Within rev-vdW-DF2//r2SCAN+rVV10, the reaction SiH2CH3* → SiH(CH3)* + H* (decomposition of an adsorbed fragment; the group's H moves to a surface Si atom that is bonded to its site, and its Si atom bonds to a surface Si atom that is bonded to its site) at neighbouring atoms of two dimers in one row (Si-SiH2CH3 and Si-H) on otherwise clean Si(001)-2×1 (2.36 nm² cell) (remark: r2SCAN+rVV10 missed its lab check on barriers; a bare dimer is flat rather than buckled in some state) is found to have an activation barrier of 0.36 eV and a reverse barrier of 0.46 eV. The reaction Mg-O-H* + Hf(NMe2)4 → Mg-O-Hf(NMe2)3* + HNMe2 (next cycle's ligand exchange; following O-H* + MgCp2 → O-Mg(C5H5)* + CpH and then O-Mg(C5H5)* + H2O → O-Mg(OH)* + CpH; the grafted Mg is bonded to two O and one OH of the surface) on OH-terminated α-cristobalite SiO₂(101), 4.9 single SiOH/nm² (periodic surface cell, 1.63 nm²) was studied in rev-vdW-DF2//r2SCAN+rVV10 (remark: r2SCAN+rVV10 missed its lab check on barriers; a barrierless path may exist; a lower path may exist; other bonds change too; the reference surface relaxed to a lower form), where its activation barrier (from the adsorbed state) equals 0.56 eV.